Simulation summary

| Crystal | System | Theory | Remark | Quadrupole coupling C_Q of ¹⁷O [MHz] |
|---|---|---|---|---|
| InGaZnO4 in a low-density amorphous state at 5.53 g/cm³ | O atom (bonded to 1 Ga and 3 Zn; to 2 Ga and 2 Zn without the defect; 2.93 Å from the defect) at an O vacancy holding one H (charge -1; as H on metal; the missing O was bonded to 1 In and 2 Zn; nearest metals Zn at 1.2 Å, In at 1.9 Å, Zn at 2.1 Å, Ga at 3.1 Å and Zn at 3.7 Å) | LAK on r2SCAN geometries | such values missed their lab check; a learned potential made the glass; metals trap two of the electrons, and in HSE06 such forms are almost never as stable as charge +1; includes a lasting rearrangement of the glass | 2.10 |